PBE+D3(BJ) gives 4H-SnS2 (space group P63mc, No. 186) an energy relative to the Fd-3m phase of -3.99 meV per atom.
rSCAN gives willemite-II Si3N4 (space group I-43d, No. 220) (remark: doubtful: it includes the strain energy of another functional's geometry) an energy relative to the Fd-3m phase of -59.70 meV per atom.
DFT-LDA gives Ge3N4 (space group I-43d, No. 220) (remark: doubtful: it includes the strain energy of another functional's geometry) an energy relative to the Fd-3m phase of -18.97 meV per atom.
DFT-LDA predicts that fluorite-type GeO2 (remark: doubtful: it includes the strain energy of another functional's geometry) has an energy relative to the Fd-3m phase of 292.5 meV per atom.
MACE-MPA-0 (machine-learned potential) predicts that SnO2 (tin oxide) (space group P6222, No. 180) has an energy relative to the Fd-3m phase of -77.80 meV per atom.
SCAN predicts that MoO2 (space group Fm-3m) (remark: doubtful: it includes the strain energy of another functional's geometry) has an energy relative to the Fd-3m phase of -354.7 meV per atom.